HSE06 gives delafossite CoPtO2 (remark: not checked against measurements) a ρλ along the a axis at constant λ of 15.2 ×10⁻¹⁶ Ω m², a (ρ₀λ)_c, constant mean free path of 12600 ×10⁻¹⁶ Ω m² and a directionally averaged resistivity–mean free path product, constant-λ approximation of 22.8 ×10⁻¹⁶ Ω m².

RPBE gives LiIr3 (Imm2, #44) (remark: not checked against measurements) a ρλ along the a axis at constant λ of 5.66 ×10⁻¹⁶ Ω m², a ρλ along the b axis at constant λ of 11.1 ×10⁻¹⁶ Ω m², a (ρ₀λ)_c, constant mean free path of 8.79 ×10⁻¹⁶ Ω m² and a directionally averaged resistivity–mean free path product, constant-λ approximation of 7.89 ×10⁻¹⁶ Ω m².